Task: estimate the PBEsol result for the (010) surface of RbKPt2O4 in Amm2 (9.5 Å film).
Answer: average DOS within approximately ±0.2 eV of the Fermi level 0.529 states/eV per atom

Q: What does HSE06 give for a substitutional sulfur impurity at the bromine site in orthorhombic KSrBrI₂ in Cmcm, no. 63 (25% S substitution) (remark: doubtful)?
A: The largest local magnetic moment (spin contribution) is 0.797 Bohr magnetons.

Task: estimate the SCAN+rVV10 result for neutral aluminum on the zinc site in rhombohedral Zn₂CrAl₃O₈ in R-3m, no. 166 (28-site supercell, all Δμ = 0 relative to the elemental phases) (remark: doubtful: it includes the strain energy of another functional's geometry).
Answer: defect formation energy -0.71 eV

Q: What does WC give for orthorhombic Mg₂ZnSi in Amm2, no. 38?
A: The average DOS within approximately ±0.2 eV of the Fermi level is 0.274 states/eV per atom and the mean Fermi velocity ⟨vF⟩ is 8.945 10⁵ m/s.